Within HISS+SOC, a sheet of Mg₂SeI₂ (P-3m1) (1-layer) is found to have a CBM depth below vacuum of 3.1 eV.
the GaAl₂As₃(010) surface (Pmn2₁) (12.1 Å thick film) was studied in optB88-vdW, where its CBM depth below vacuum equals 4.2 eV.
the Sn₂Ge₃C(100) surface (Imm2) (3.9 Å thick film) was studied in HISS, where its CBM depth below vacuum equals 3.9 eV.
the BaAg₂SnS₂Se₂(100) surface (C2) (4.1 Å thick film) was studied in mBEEF, where its CBM depth below vacuum equals 3.8 eV.
Within DFT (PBEsol), the MgCu₂SiS₂Se₂(110) surface (Fmm2) (8.3 Å thick film) is found to have a CBM depth below vacuum of 4.5 eV.
The (010) surface of In4GaAs3Sb2 (Cm) (8.7 Å film) was studied in DFT (r2SCAN), where its CBM depth below vacuum equals 3.8 eV.
The (110) surface of NaCuC2 (P4/mmm) (13.1 Å film) was studied in DFT (PBEsol), where its CBM depth below vacuum equals 4.1 eV.
Within hybrid DFT (HSE06), the ordered Mg₀.₅Zn₀.₅S(010) surface (Pnma) (3.7 Å thick film) (remark: doubtful: the cells may differ in a second way, such as a distortion that only some of them made, so their differences needn't come from the stated change) is found to have a CBM depth below vacuum of 2.8 eV.
Within DFT-LDA, the LiBaGaP₂(100) surface (C2/m) (21.6 Å thick film) is found to have a CBM depth below vacuum of 3.1 eV.
Within rev-vdW-DF2, the ZrS₂(001) surface (Fd-3m) (12.9 Å thick film) is found to have a CBM depth below vacuum of 5.5 eV.
Within r²SCAN+D3(BJ), a sheet of Pt₃SeS₅ (Cm) (2 monolayers) (remark: doubtful) is found to have a CBM depth below vacuum of 4.5 eV.
Within DFT (r2SCAN), the (010) surface of Ag2SnSe3 (Fdd2) (12.8 Å film) is found to have a CBM depth below vacuum of 4.9 eV.
A sheet of ordered Hf₀.₅Zr₀.₅SSe (C2/m) (3 monolayers) was studied in rVV10, where its CBM depth below vacuum equals 5.3 eV.
Within DFT (PBEsol), the PbFCl-type NdSeF(100) surface (4.0 Å thick film) is found to have a CBM depth below vacuum of 5.1 eV.
Within DFT (r2SCAN), the (10-10) surface of Rb2CdSnCl6 (R-3) (6.6 Å film) is found to have a CBM depth below vacuum of 2.9 eV.
the Cd₃S₂Se(010) surface (Fdd2) (6.3 Å thick film) was studied in DFT (PBEsol), where its CBM depth below vacuum equals 4.1 eV.
The (111) surface of Mg2Si (Fm-3m) (3.7 Å film) was studied in r²SCAN+rVV10, where its CBM depth below vacuum equals 2.5 eV.
Within DFT-LDA, the (001) surface of Ca2GeS4 (Fddd) (11.3 Å film) is found to have a CBM depth below vacuum of 4.3 eV.
Within DFT-LDA, the CdHg₂STe₂(010) surface (Cmc2₁) (7.7 Å thick film) is found to have a CBM depth below vacuum of 4.5 eV.
As measured, SnS2 (P-3m1) has an electron affinity of 4.16 eV (single crystal, 300 K, slight surface contamination, possible band bending, XPS and IPES). A sheet of berndtite (SnS₂) (P-3m1) (5 monolayers) was studied in r²SCAN+rVV10, where its CBM depth below vacuum equals 5.2 eV.
Within DFT (PBEsol), a (001) film of Y₂O₃ (≈13-Å-thick layer) is found to have a CBM depth below vacuum of 1.6 eV.
the ZnMoO₄(010) surface (P2₁/c) (10.2 Å thick film) was studied in r²SCAN+SOC, where its CBM depth below vacuum equals 3.8 eV.
Within hybrid DFT (HSE06), a (010) film of Fe2P2O7 (about 12 Å thick) (remark: doubtful) is found to have a CBM depth below vacuum of 2.7 eV.
the FrTl₂Cl₃(100) surface (I4/mmm) (9.4 Å thick film) was studied in rev-vdW-DF2, where its CBM depth below vacuum equals 2.2 eV.